DFT results

Within r²SCAN on r²SCAN+rVV10 geometries, a C atom (in C3H7Cl2Si; bonded to 2 H, C and Si) of reacted Si(nPr)Cl3 (split into C3H7Cl2Si (on O) and Cl (with no bond to the surface)) on amorphous Al2O3 with 7.2 OH per nm² (coverage 0.90 per nm²) (remark: one small patch, and a learned potential made the glass; the surface is metastable, as it has a lower form; other products may be lower) is found to have a C Bader charge (ground state) of -0.71 e, a Bader charge on C in the core-hole state, including the charge of the hole of -1.40 e and a Bader electron gain ΔN of the adsorbate in response to core ionization (overestimates the transferred charge) of 0.08.

The reaction OH(surface) + 1/2 Cl2(g) → Cl(surface) + 1/2 O2(g) + 1/2 H2(g) on hydroxylated bixbyite In$_{2}$O$_{3}$(111), with 3.4 bridging OH per nm², after replacing 0.6 OH per nm² by Cl (surface unit cell of 1.78 nm²) was studied in r²SCAN+rVV10 (remark: not checked against measurements), where its mean differential reaction energy over the range from zero to this coverage equals 0.48 eV.

gaseous Si(NMe2)3(OiPr) (name: tris(dimethylamino)(isopropoxy)silane) was studied in ωB97X-D3(BJ), where its Hirshfeld charge of the silicon atom equals 0.48 e, its Hirshfeld group charge per coordinated dimethylamide equals -0.11 e and its Hirshfeld charge of the isopropoxy group equals -0.14 e.

the gas-phase dissociation Zn(tBu)⁻ → Zn + tBu⁻ was studied in ωB97M-V//ωB97X-D3(BJ) (remark: not checked against measurements), where its dissociation energy at 0 K equals 1.22 eV.

Within r²SCAN+rVV10, a Cl atom (bonded to Ta; Cl-Ta 2.26 Å) of intact adsorbed TaCl5 on α-quartz SiO2(0001) with 9.7 geminal silanols per nm² (coverage 0.70 per nm²) is found to have a height h above the top non-H atom of the adsorbate-free slab of 4.7 Å.

Within r²SCAN+rVV10, SiH3(NEt2) adsorbed on Si(100)-(2×1), with one OH and one H on each dimer, and every OH on the same side of the row (coverage 0.85 per nm², intact) is found to have a sum of the net atomic Bader charges over the adsorbate of 0.07 e and a change in vacuum level on adsorption of -0.25 eV.

Within r²SCAN+rVV10, the reaction SiHMe3 → SiMe3* + H* (dissociative adsorption) on Ir(111) surface, no adsorbates or surface termination groups (surface cell area 1.02 nm²) (remark: this method missed its lab check on barriers; no saddle was found) is found to have an E$_{a}$ from the start of the path of 0.00 eV.

Within HSE06, Cu on Si's site in Si2ON2 in Cmc21 (with the pure elements as reservoirs) (remark: not checked against measurements) is found to have a charge-state -3 formation energy (E$_{F}$ at the VB maximum) of 18.76 eV.